Relaxed structures from a DFT study of F on O's site next to Y on Ge's site in GeO2 (P3121)

They can include metastable forms, forms that only their symmetry keeps from distorting, and reference structures, such as a clean host or a free molecule. Many lattices were held, and may come from another functional. Learned potentials proposed many of the starting structures, and made any amorphous part.

A supercell with the defect (1 F, 41 Ge, 83 O and 1 Y atoms, charge -2), relaxed in r2SCAN:
126
Lattice="-2.4936 4.3191 -11.3491 12.4682 -4.3191 0 -9.9746 -8.6383 0" pbc="T T T"
Ge 1.511 -6.27 -11.319
Ge 3.859 -2.005 -11.33
Ge -3.618 2.278 -11.283
O -9.258 -4.679 -10.943
O 0.661 -4.664 -10.942
O -1.749 -0.359 -10.852
O -4.2 -4.736 -10.834
O 8.174 -0.507 -10.799
O -6.73 -0.416 -10.798
O 3.302 -0.431 -10.818
O -3.834 -7.404 -10.019
O 3.652 -3.083 -9.959
O -6.273 -3.041 -9.99
O 1.247 1.326 -10.008
O -1.269 -2.91 -9.942
O -3.857 1.169 -9.944
Ge -5.239 -4.349 -9.473
Ge -0.276 -4.305 -9.524
Ge 2.262 0.023 -9.476
F -0.165 -7.49 -9.37
Ge 4.693 -4.39 -9.427
Y -10.621 -4.122 -9.414
Ge -2.756 -0.093 -9.432
Ge 7.165 -0.062 -9.432
O -6.274 -5.668 -8.987
O -3.78 -1.455 -9.013
O 6.122 -1.398 -8.972
O 1.209 -1.283 -8.971
O 3.704 -5.733 -8.909
O -1.573 2.688 -8.909
O -1.454 -5.402 -8.832
O 0.787 -3.931 -8.148
O 3.25 0.387 -8.065
O -4.302 -3.973 -8.034
O 5.672 -3.965 -8.026
O -1.815 0.123 -7.96
O -2.048 -8.234 -7.927
O -9.209 -3.957 -7.854
Ge -1.052 -6.764 -7.768
Ge -6.129 -6.683 -7.561
Ge -3.598 -2.441 -7.572
Ge 1.359 -2.379 -7.608
Ge 6.311 -2.408 -7.551
Ge 3.906 -6.753 -7.455
Ge -1.223 1.738 -7.535
O -4.476 -6.896 -7.058
O 0.616 -6.915 -7.13
O 3.015 -2.593 -7.073
O 0.471 1.6 -7.073
O -1.957 -2.711 -7.035
O 7.97 -2.648 -7.046
O -6.863 -2.541 -7.037
O -1.816 -6.139 -6.243
O -7.028 -5.988 -6.23
O -4.373 -1.659 -6.196
O 0.521 -1.723 -6.204
O 5.496 -1.697 -6.166
O 3.065 -5.94 -6.122
O 10.499 -1.92 -6.073
Ge -3.477 -6.263 -5.759
Ge -8.683 -6.268 -5.73
Ge 1.387 -6.235 -5.702
Ge 6.448 -6.211 -5.656
Ge -1.129 -1.966 -5.68
Ge 3.83 -1.924 -5.672
Ge 8.819 -2.04 -5.631
O 3.172 -9.052 -5.161
O -4.033 -4.671 -5.231
O 0.759 -4.684 -5.177
O 3.207 -0.379 -5.156
O -1.687 -9.096 -5.126
O 5.81 -4.669 -5.135
O -1.737 -0.419 -5.139
O -3.704 -7.304 -4.35
O -8.818 -7.325 -4.329
O 1.172 -7.297 -4.316
O 8.601 -3.125 -4.268
O -6.143 -2.999 -4.302
O -1.268 -2.996 -4.263
O 3.69 -3.011 -4.3
Ge -5.103 -4.344 -3.879
Ge -2.727 -8.633 -3.796
Ge 2.172 -8.636 -3.785
Ge -0.228 -4.313 -3.776
Ge 4.747 -4.304 -3.784
Ge 2.213 0.047 -3.762
Ge 9.736 -4.351 -3.741
O -6.094 -5.726 -3.519
O -1.274 -5.623 -3.276
O 3.731 -5.639 -3.306
O 6.189 -1.296 -3.29
O 1.093 -9.896 -3.237
O 8.728 -5.691 -3.237
O 1.205 -1.288 -3.234
O -6.733 -8.168 -2.417
O -1.753 -8.24 -2.386
O 3.209 -8.22 -2.435
O -4.194 -3.998 -2.41
O 0.768 -3.916 -2.385
O 5.742 -3.915 -2.395
O 10.736 -3.908 -2.379
Ge -6.115 -6.581 -1.974
Ge 1.426 -10.987 -1.881
Ge -1.124 -6.688 -1.889
Ge 3.866 -6.699 -1.909
Ge -3.591 -2.45 -1.862
Ge 1.395 -2.363 -1.855
Ge 6.375 -2.361 -1.903
O 3.096 -11.124 -1.506
O -4.479 -6.926 -1.406
O 0.536 -6.915 -1.388
O 5.528 -6.902 -1.415
O -1.935 -2.685 -1.357
O 3.055 -2.632 -1.397
O 8.046 -2.593 -1.438
O -6.976 -5.608 -0.835
O -4.405 -10.36 -0.496
O 0.559 -10.395 -0.462
O 8.021 -6.123 -0.475
O -1.978 -6.017 -0.513
O 3.035 -5.967 -0.546
O 0.519 -1.724 -0.462
Ge -1.106 -10.617 -0.01
Ge -3.64 -6.28 -0.015
Ge 1.391 -6.227 -0.012
Ge 3.877 -1.861 -0.016
